DFT results

r2SCAN+rVV10 run on Br₃RbTl (space group P4mm) finished: density = 4.71 g/cm^3, E_compound − E_competing phases = 68 meV atom⁻¹, cohesive energy Ec = 2.71 eV/atom, density of states at the Fermi energy = 0.22 per eV per atom
DFT (PBE) run on CsNbTeO6 (space group Imma) finished: V/N = 15.8 Å^3/atom
r2SCAN meta-GGA run on MnB2 (space group P6/mmm), no spin finished: E_f = 0.02 eV/atom; vs experimental value: MnB2 (hexagonal, P6/mmm): formation enthalpy = -94.1 kJ/mol (298.15 K)
r2SCAN meta-GGA run on Li2Ta2CN2 (space group P63mc), no spin finished: calculated energy gap = 0.00 eV
HSE06 hybrid DFT run on F₈SnV (space group Imm2) finished: calculated energy gap = 3.65 eV
r2SCAN meta-GGA run on Ba₂BiH (space group P4/nmm) finished: V/N = 33.4 Å^3/atom
r2SCAN+rVV10 run on CF2 (space group Pnma) finished: K0 = 30 GPa
r2SCAN+U run on O3-LiO₂V finished: largest site-resolved magnetic moment = 1.48 μB, magnetisation μ0M = 0.00 T, ferromagnetic stabilization energy relative to the lowest competing magnetic order = -57 meV per magnetic atom
r2SCAN meta-GGA run on Ag₂FeGeSe₄ (space group Pmn2₁) finished: E_f = -0.27 eV/atom; vs experimental value: Ag2FeGeSe4 (phase not stated): formation enthalpy = -221.1 kJ/mol (298 K, second of two phase regions, EMF of galvanic cells)
r2SCAN+rVV10 run on Cl₂PdTe₆ (space group P2₁/c) finished: net magnetization = 0.00 μ_B/atom
r2SCAN+U+rVV10 run on Cl₃Ti (space group Fddd) finished: density = 2.65 g/cm^3, E_compound − E_competing phases = -106 meV atom⁻¹; vs experimental value: Cl3Ti (phase not stated): density = 2.66 g/cm³ (298 K)
r2SCAN+rVV10 run on AuC₂Cs (space group P4/mmm) finished: V/N = 28.7 Å^3/atom